{"compound": "tetragonal La2Mn2O3S2", "space_group": "I4/mmm, no. 139", "method": "HSE06", "ρ [g/cm3]": 5.433, "nearest-neighbor distance averaged over all atoms [Å]": 2.335, "a [Å]": 4.081, "c lattice constant [Å]": 18.34, "average of the 4 shortest interatomic distances from the S site [Å]": 2.705}
{"compound": "trigonal ordered AlP0.5As0.25Sb0.25", "space_group": "P3m1, no. 156", "method": "r2SCAN", "ρ [g/cm3]": 3.285, "nearest-neighbor distance averaged over all atoms [Å]": 2.427, "a [Å]": 4.017, "c lattice constant [Å]": 13.26, "average of the 4 shortest interatomic distances from the Al site [Å]": 2.472}
{"compound": "monoclinic Ta2Nb3WC4", "space_group": "Pm, no. 6", "method": "PBEsol", "ρ [g/cm3]": 11.69, "nearest-neighbor distance averaged over all atoms [Å]": 2.161, "a [Å]": 5.386, "length of lattice vector b [Å]": 3.107, "c lattice constant [Å]": 7.625, "lattice parameter β (conventional cell) [°]": 103.7}
{"compound": "In3AlP3Bi", "space_group": "Cm", "method": "r2SCAN", "ρ [g/cm3]": 5.188, "nearest-neighbor distance averaged over all atoms [Å]": 2.527, "a [Å]": 14.04, "length of lattice vector b [Å]": 4.226, "c lattice constant [Å]": 7.373, "lattice parameter β (conventional cell) [°]": 99.79}
{"compound": "tetragonal LaZrCo2", "space_group": "P4/mmm, no. 123", "method": "r2SCAN", "ρ [g/cm3]": 7.947, "nearest-neighbor distance averaged over all atoms [Å]": 2.780, "a [Å]": 3.215, "c lattice constant [Å]": 7.036, "average of the 14 shortest interatomic distances from the La site [Å]": 3.194}
{"compound": "tetragonal MgSm3Y2", "space_group": "P4/mmm, no. 123", "method": "PBEsol", "ρ [g/cm3]": 5.762, "nearest-neighbor distance averaged over all atoms [Å]": 3.483, "a [Å]": 3.552, "c lattice constant [Å]": 14.91, "average of the 12 shortest interatomic distances from the Sm site [Å]": 3.541}
{"compound": "tetragonal AgMg2AlO4", "space_group": "I-42m, no. 121", "method": "r2SCAN", "ρ [g/cm3]": 4.219, "nearest-neighbor distance averaged over all atoms [Å]": 1.893, "a [Å]": 4.802, "c lattice constant [Å]": 8.448, "average of the 4 shortest interatomic distances from the Mg site [Å]": 1.996}
{"compound": "orthorhombic ordered Ba0.25Sr0.25Ca0.5O", "space_group": "Cmmm, no. 65", "method": "HSE06", "ρ [g/cm3]": 4.589, "nearest-neighbor distance averaged over all atoms [Å]": 2.527, "a [Å]": 7.243, "length of lattice vector b [Å]": 10.21, "c lattice constant [Å]": 3.611, "mean nearest-neighbour (NN) distance of strontium for a coordination number of 6 [Å]": 2.501}
{"compound": "monoclinic Y2ZnIn3", "space_group": "Cm, no. 8", "method": "PBEsol", "ρ [g/cm3]": 7.040, "nearest-neighbor distance averaged over all atoms [Å]": 2.857, "a [Å]": 10.84, "length of lattice vector b [Å]": 4.738, "c lattice constant [Å]": 7.131, "lattice parameter β (conventional cell) [°]": 130.8}
{"compound": "trigonal SrZrV2O8", "space_group": "P-3m1, no. 164", "method": "HSE06", "ρ [g/cm3]": 3.604, "nearest-neighbor distance averaged over all atoms [Å]": 1.795, "a [Å]": 5.607, "c lattice constant [Å]": 6.917, "average of the 6 shortest interatomic distances from the Zr site [Å]": 2.075}
{"compound": "cubic RuCuP", "space_group": "F-43m, no. 216", "method": "r2SCAN", "ρ [g/cm3]": 8.081, "nearest-neighbor distance averaged over all atoms [Å]": 2.355, "a [Å]": 5.438, "average of the 4 shortest interatomic distances from the Cu site [Å]": 2.355}
{"compound": "rhombohedral LiGaSSe", "space_group": "R3m, no. 160", "method": "r2SCAN+D3(BJ)", "ρ [g/cm3]": 4.062, "nearest-neighbor distance averaged over all atoms [Å]": 2.453, "a [Å]": 3.591, "c lattice constant [Å]": 41.22, "average of the 4 shortest interatomic distances from the Li site [Å]": 2.457}
{"compound": "triclinic ordered Zn0.5Hg1.5WO4", "space_group": "P1, no. 1", "method": "r2SCAN", "ρ [g/cm3]": 8.664, "nearest-neighbor distance averaged over all atoms [Å]": 1.926, "a [Å]": 4.927, "length of lattice vector b [Å]": 6.909, "c lattice constant [Å]": 7.495, "mean nearest-neighbour (NN) distance of zinc for a coordination number of 4 [Å]": 2.107}
{"compound": "orthorhombic Hf2ZrN", "space_group": "Immm, no. 71", "method": "r2SCAN", "ρ [g/cm3]": 10.86, "nearest-neighbor distance averaged over all atoms [Å]": 2.237, "a [Å]": 3.240, "length of lattice vector b [Å]": 4.609, "c lattice constant [Å]": 9.467, "average of the 2 shortest interatomic distances from the Zr site [Å]": 2.304}
{"compound": "cubic BaSrAgBi", "space_group": "F-43m, no. 216", "method": "r2SCAN", "ρ [g/cm3]": 6.453, "nearest-neighbor distance averaged over all atoms [Å]": 3.564, "a [Å]": 8.231, "average of the 8 shortest interatomic distances from the Sr site [Å]": 3.564}
{"compound": "tetragonal AgMg2GaSe4", "space_group": "I-42m, no. 121", "method": "r2SCAN", "ρ [g/cm3]": 4.409, "nearest-neighbor distance averaged over all atoms [Å]": 2.485, "a [Å]": 6.005, "c lattice constant [Å]": 11.32, "average of the 4 shortest interatomic distances from the Mg site [Å]": 2.566}
{"compound": "orthorhombic Hf3NbC4", "space_group": "Cmmm, no. 65", "method": "r2SCAN", "ρ [g/cm3]": 11.57, "nearest-neighbor distance averaged over all atoms [Å]": 2.284, "a [Å]": 6.507, "length of lattice vector b [Å]": 9.182, "c lattice constant [Å]": 3.249, "average of the 6 shortest interatomic distances from the Nb site [Å]": 2.273}
{"compound": "orthorhombic SrB2O4", "space_group": "Cccm, no. 66", "method": "r2SCAN", "ρ [g/cm3]": 3.828, "nearest-neighbor distance averaged over all atoms [Å]": 1.634, "a [Å]": 4.043, "length of lattice vector b [Å]": 8.596, "c lattice constant [Å]": 8.648, "average of the 8 shortest interatomic distances from the Sr site [Å]": 2.606}
{"compound": "monoclinic Na2TeBr3Cl3", "space_group": "Cm, no. 8", "method": "r2SCAN", "ρ [g/cm3]": 3.096, "nearest-neighbor distance averaged over all atoms [Å]": 2.651, "a [Å]": 10.53, "length of lattice vector b [Å]": 8.954, "c lattice constant [Å]": 7.245, "lattice parameter β (conventional cell) [°]": 125.3}
{"compound": "rhombohedral MnCo2Zn4", "space_group": "R-3m, no. 166", "method": "r2SCAN", "ρ [g/cm3]": 8.006}
{"compound": "Pb4S7O", "space_group": "P1", "method": "r2SCAN", "ρ [g/cm3]": 5.801, "nearest-neighbor distance averaged over all atoms [Å]": 2.209, "a [Å]": 5.367, "length of lattice vector b [Å]": 7.434, "c lattice constant [Å]": 7.718, "mean nearest-neighbour (NN) distance of oxygen for a coordination number of 3 [Å]": 2.223}
{"compound": "hexagonal W3TiC4", "space_group": "P-6m2, no. 187", "method": "r2SCAN", "ρ [g/cm3]": 12.83, "nearest-neighbor distance averaged over all atoms [Å]": 2.181, "a [Å]": 2.932, "c lattice constant [Å]": 11.26, "average of the 6 shortest interatomic distances from the Ti site [Å]": 2.230}
{"compound": "monoclinic SrAlSiO4F", "space_group": "C2/c, no. 15", "method": "r2SCAN", "ρ [g/cm3]": 4.098, "nearest-neighbor distance averaged over all atoms [Å]": 1.785, "a [Å]": 6.581, "length of lattice vector b [Å]": 8.700, "c lattice constant [Å]": 7.000, "lattice parameter β (conventional cell) [°]": 114.1}
{"compound": "tetragonal SrCuN", "space_group": "P42/mmc, no. 131", "method": "r2SCAN", "ρ [g/cm3]": 5.253, "nearest-neighbor distance averaged over all atoms [Å]": 2.128, "a [Å]": 3.743, "c lattice constant [Å]": 7.454, "average of the 4 shortest interatomic distances from the Sr site [Å]": 2.641}